First-principles data

With DFT (r2SCAN), we obtain for rhombohedral SnZnO3 (space group R-3c) an E_form of -1.76 eV atom⁻¹. Calculations on rhombohedral Au3Na2RbSb2 (space group R-3m) with DFT (r2SCAN) yield an E_form of -0.50 eV atom⁻¹.